{"compound": "WMo3Se8", "space_group": "P-6m2", "method": "PBE+D3(BJ)", "volume [Å³/atom]": 19.8}
{"compound": "calcium trisulfide (CaS3)", "space_group": "Pmm2", "method": "PET-OMat-S (machine-learned potential)", "energy of formation [eV/atom]": -0.81}